Calculated properties

Q: What does r²SCAN give for S solutes at the asymmetric Σ75 52.2° (3 -4 0)/(2 -11 10) interface in fcc Cu (lowest arrangement found, 8.34 solute atoms per nm²) (remark: the solute changed the boundary's structure; a lower structure may exist)?
A: The shortest S-Cu distance is 2.23 Å, the mean Bader charge of the S solute atoms is -0.79 e and the mean Voronoi volume of the S solute atoms is 14.1 Å³.